Calculations on KO<sub>12</sub>Sb<sub>3</sub>Zn<sub>4</sub> (No. 146) with r2SCAN meta-GGA yield a 11 component of the elastic stiffness tensor in Voigt notation of 199 GPa, a 12 component of the elastic stiffness tensor in Voigt notation of 103 GPa, a 13 component of the elastic stiffness tensor in Voigt notation of 84.5 GPa, a 33 component of the elastic stiffness tensor in Voigt notation of 206 GPa, a 44 component of the elastic stiffness tensor in Voigt notation of 54.2 GPa and a 14 component of the elastic stiffness tensor in Voigt notation of -2.7 GPa.
Calculations on Cl<sub>2</sub>Ga (No. 52) with r²SCAN+rVV10 yield an enthalpy of formation of -1.2 eV atom⁻¹. Measurements on it find a formation enthalpy of -168.2 kcal/mol for Ga2Cl4.
Calculations on AlSc<sub>2</sub> (No. 194) with r2SCAN meta-GGA yield a ∂P<sub>a</sub>/∂T at constant strain at 300 K of 2.2 MPa/K, a compressive thermal stress along b per unit temperature rise in a fixed cell at 300 K of 2.2 MPa/K and a thermal pressure coefficient along the c axis at 300 K of 2.5 MPa/K.
With r2SCAN meta-GGA, we obtain for GdO<sub>7</sub>SbScY (No. 74) a mean phonon frequency ⟨ω⟩ for Gd atoms of 119 cm-1, a mean phonon frequency ⟨ω⟩ for Y atoms of 164 cm-1, a mean phonon frequency ⟨ω⟩ for Sc atoms of 288 cm-1, a mean phonon frequency ⟨ω⟩ for Sb atoms of 251 cm-1 and a mean phonon frequency ⟨ω⟩ for O atoms of 433 cm-1.
Calculations on Bi<sub>4</sub>InSe<sub>7</sub> (No. 164) with r²SCAN+rVV10 yield a D(E<sub>F</sub>) with spin-orbit interaction of 0.64 per eV per atom.
Calculations on holes in Hg<sub>2</sub>Sn<sub>2</sub>Sr (No. 12) with r²SCAN + spin-orbit coupling (remark: The undoped crystal's own electrons and holes change the coefficient by 10 μV/K or more up to 10²¹ per cm³ at 300 K, up to 10²¹ at 600 K and up to 10²¹ at 900 K, and the second set's often at heavier doping and lower temperature too. Those values, of which some even have their sign reversed, hang on the overlap, and on giving electrons and holes the same relaxation time. r2SCAN can close a real gap) yield a thermopower at 900 K for a doping level of 1e+18 cm⁻³ of -11 μV K⁻¹, a thermopower at 900 K for a doping level of 1e+19 cm⁻³ of -11 μV K⁻¹, a thermopower at 900 K for a doping level of 1e+20 cm⁻³ of -11 μV K⁻¹ and a thermopower at 900 K for a doping level of 1e+21 cm⁻³ of -7 μV K⁻¹.
Calculations on ZrAl8C7 (R-3m) with r²SCAN + spin-orbit coupling (remark: The undoped crystal's own electrons and holes change the coefficient by 10 μV/K or more up to 10²⁰ per cm³ at 300 K, up to 10²¹ at 600 K and up to 10²¹ at 900 K, and the second set's often at heavier doping and lower temperature too. Those values, of which some even have their sign reversed, hang on the overlap, and on giving electrons and holes the same relaxation time. r2SCAN can close a real gap. HSE06 gives these bands a gap of 0.30 eV) yield an intrinsic carrier concentration at 300 K of 8.9e+19 cm⁻³, an intrinsic carrier concentration at 600 K of 1.9e+20 cm⁻³ and an intrinsic carrier concentration at 900 K of 2.9e+20 cm⁻³.
Calculations on Cu2ZnTiS4 (I-42m) with r2SCAN meta-GGA yield a n<sub>o</sub> of 3.067 and a n (E ∥ c) of 3.306.